When a neutral Cu antisite on the Hf site in Cu2ZnHfS4 in #82 (vs. pure elements, 32 atoms/cell) is calculated with MACE-MPA-0 (machine-learned potential), the formation enthalpy is 3.84 eV. When a neutral Hg antisite on the Se site in Hg2TeSe in #115 (vs. pure elements, 32 atoms/cell) is calculated with r²SCAN, the formation enthalpy is 1.92 eV.